Calculated properties

HfZrTi2Se2Te6 in Pm, SL with (m, n) = (2, 2) by HSE06+D3(BJ) -> computed bandgap 0.0 eV
Ta-Co compound TaCo3 in I4/mmm by PBEsol -> computed bandgap 0.0 eV
NbIn in R-3m by PBEsol -> computed bandgap 0.0 eV
PbAt2, sheet, two layers, turned 180°, At over At by HSE12 -> computed bandgap 2.7 eV
VSe2H, 2D sheet, double layer, interlayer rotation 180°, Se at the H top site by r2SCAN -> computed bandgap 1.4 eV
Li-Au-Ni compound Li2Au2Ni in P4/mmm, SL with (m, n) = (1, 1) by LDA -> computed bandgap 0.0 eV
Nb6TeS in Pm-3, SL with (m, n) = (1, 1) by HSE06 -> computed bandgap 0.0 eV
Cd2ScN in R-3m by HSE06 -> computed bandgap 0.0 eV
ReAlSi in P4/nmm by BLYP -> computed bandgap 0.5 eV
barium strontium sulfide (BaSrS6) in C2, SL with (m, n) = (1, 1) by MGGAC -> computed bandgap 2.0 eV
MnRhCoGa in F-43m by r2SCAN -> computed bandgap 0.0 eV
Ti2SeS in P-6m2, SL with (m, n) = (1, 1) by N12 -> computed bandgap 0.0 eV
gallium bismuth aluminum oxide (GaBiAl2O6) in R3, SL with (m, n) = (2, 2) by r2SCAN+rVV10 -> computed bandgap 2.8 eV
Ag4Si2TeSSe4 in Pmc21, SL with (m, n) = (2, 2) by B3PW91 -> computed bandgap 1.7 eV
SnGeSe4 in I-4, SL with (m, n) = (1, 1) by DD-PBE0 -> computed bandgap 2.3 eV
MnCoFe6Pd2Ni2 in Pm, 1 + 1 superlattice by HSE06 -> computed bandgap 0.0 eV
Ba-Pt-Cu-Bi compound Ba2PtCuBi2 in P-6m2 by rSCAN -> computed bandgap 0.0 eV
Ni2GaSnAl in P2/m, 1 + 1 superlattice by r2SCAN-L -> computed bandgap 0.0 eV
Ti-Cr-Au compound TiCrAu10 in Pmma, SL with (m, n) = (2, 2) by PBEsol -> computed bandgap 0.0 eV
barium platinum indium germanide (BaPtInGe2) in I4mm by HSE06 -> computed bandgap 0.0 eV
L21 TaNi2Al by PBEsol+SOC -> computed bandgap 0.0 eV; vs expt.: band gap = 0 eV (Heusler, a metal, no gap)
calcium mercury germanide (CaHgGe) in P63/mmc by LDA -> computed bandgap 0.0 eV
Sc-Ni-Ga compound ScNiGa in Imma by r2SCAN -> computed bandgap 0.0 eV
Mg-Pd compound MgPd3 in Pmmn by HSE06 -> computed bandgap 0.0 eV